DFT results

polar orthorhombic hafnium dioxide (Pca2<sub>1</sub>, #29), oxygen self-interstitial, total spin moment of 0 μB in the 0 charge state and 1 μB in the -1 charge state by r²SCAN (remark: a lower electronic state was found; one charge is never the lowest (negative U); from an extrapolated curve; such barriers missed their lab check, and real ones can be far lower) -> classical activation energy for electron capture at charge 0, from the CC diagram 0.02 eV, E<sub>b</sub> (Marcus), electron capture, q = 0 0.00 eV, non-radiative hole-capture barrier by Marcus theory, starting from charge state -1 0.09 eV